Simulation summary

rhombohedral I1 O3 Tl1 (R3m, no. 160), holes
functional: HSE06 + spin-orbit coupling
Seebeck coefficient at 900 K (doping 1e+18 per cm³): 724 μV/K
Seebeck coefficient at 900 K (doping 1e+19 per cm³): 526 μV/K
Seebeck coefficient at 900 K (doping 1e+20 per cm³): 334 μV/K
Seebeck coefficient at 900 K (doping 1e+21 per cm³): 181 μV/K

monoclinic Se5 Sr6 Te1 (C2/m, no. 12), holes
functional: r²SCAN + spin-orbit coupling
Seebeck coefficient at 900 K (doping 1e+18 per cm³): 654 μV/K
Seebeck coefficient at 900 K (doping 1e+19 per cm³): 456 μV/K
Seebeck coefficient at 900 K (doping 1e+20 per cm³): 262 μV/K
Seebeck coefficient at 900 K (doping 1e+21 per cm³): 96 μV/K

orthorhombic In5 Sr3 (Cmcm, no. 63), electrons
functional: r²SCAN + spin-orbit coupling
remark: The undoped crystal's own electrons and holes change the coefficient by 10 μV/K or more up to 10²¹ per cm³ at 300 K, up to 10²¹ at 600 K and up to 10²¹ at 900 K, and the second set's often at heavier doping and lower temperature too. Those values, of which some even have their sign reversed, hang on the overlap, and on giving electrons and holes the same relaxation time. r2SCAN can close a real gap. HSE06 gives these bands no gap
Seebeck coefficient at 900 K (doping 1e+18 per cm³): 21 μV/K
Seebeck coefficient at 900 K (doping 1e+19 per cm³): 21 μV/K
Seebeck coefficient at 900 K (doping 1e+20 per cm³): 21 μV/K
Seebeck coefficient at 900 K (doping 1e+21 per cm³): 28 μV/K

orthorhombic O6 S1 Sb2 (P2₁2₁2, no. 18), electrons
functional: r²SCAN + spin-orbit coupling
Seebeck coefficient at 900 K (doping 1e+18 per cm³): -769 μV/K
Seebeck coefficient at 900 K (doping 1e+19 per cm³): -571 μV/K
Seebeck coefficient at 900 K (doping 1e+20 per cm³): -374 μV/K
Seebeck coefficient at 900 K (doping 1e+21 per cm³): -187 μV/K

monoclinic Ca2 Ga1 Ge1 N1 (P2₁/m, no. 11), electrons
functional: HSE06 + spin-orbit coupling
Seebeck coefficient at 900 K (doping 1e+18 per cm³): 147 μV/K
Seebeck coefficient at 900 K (doping 1e+19 per cm³): -24 μV/K
Seebeck coefficient at 900 K (doping 1e+20 per cm³): -278 μV/K
Seebeck coefficient at 900 K (doping 1e+21 per cm³): -115 μV/K

orthorhombic Ag2 F7 Ga1 Mg1 (Imma, no. 74), electrons
functional: r²SCAN + spin-orbit coupling
Seebeck coefficient at 900 K (doping 1e+18 per cm³): -557 μV/K
Seebeck coefficient at 900 K (doping 1e+19 per cm³): -360 μV/K
Seebeck coefficient at 900 K (doping 1e+20 per cm³): -175 μV/K

monoclinic Ag1 Ca1 Se3 Y1 (P2₁/m, no. 11), holes
functional: r²SCAN + spin-orbit coupling
remark: The undoped crystal's own electrons and holes change the coefficient by 10 μV/K or more up to 10¹⁸ per cm³ at 900 K, and the second set's often at heavier doping and lower temperature too. Those values hang on the gap, and on giving electrons and holes the same relaxation time. r2SCAN usually makes a gap too narrow. HSE06 gives these bands a gap of 1.52 eV
Seebeck coefficient at 900 K (doping 1e+18 per cm³): 608 μV/K
Seebeck coefficient at 900 K (doping 1e+19 per cm³): 453 μV/K
Seebeck coefficient at 900 K (doping 1e+20 per cm³): 256 μV/K
Seebeck coefficient at 900 K (doping 1e+21 per cm³): 80 μV/K

tetragonal Ag2 Ba1 Se4 Si1 (I4̄2m, no. 121), holes
functional: HSE06 + spin-orbit coupling
Seebeck coefficient at 900 K (doping 1e+18 per cm³): 531 μV/K
Seebeck coefficient at 900 K (doping 1e+19 per cm³): 335 μV/K
Seebeck coefficient at 900 K (doping 1e+20 per cm³): 157 μV/K